First-principles data

| Compound | Symmetry | Case | lab value | Functional | Lattice constant a [Å] | Density [g/cm³] | ⟨d_NN⟩ [Å] | Minimum first-shell distance around Te [Å] | Longest Te bond length in the first coordination shell [Å] | ΔV/V [%] |
|---|---|---|---|---|---|---|---|---|---|---|
| cubic CaTe (calcium monotelluride) | Pm-3m, no. 221 | under an applied pressure of 1.5 GPa | CaTe (B1, Fm-3m) at ambient pressure: density 4.33 g/cm³ | hybrid DFT (HSE06) | 3.874 | 4.790 | 3.355 | 3.355 | 3.355 | -3.243 |